DFT results

compound; symmetry; system; functional; result
IrSn6Ga23O48; P1; -; r²SCANh; volume 11.5 Å³ per atom
TiSi17N24; Pm; -; r²SCAN; "density 3.22 g/cm³; energy above competing phases 27 meV/atom; cohesive energy 6.02 eV/atom"
InBi3S6; P21/m; -; DD-r²SCANH with spin-orbit coupling; excess of the least direct gap over the band gap by DD-r2SCANH 0.08 eV
Ni15Hf5C; P63mc; no spin; r²SCAN; "density 11.41 g/cm³; cohesive energy 5.61 eV/atom; states at Fermi level 0.262 per eV per atom"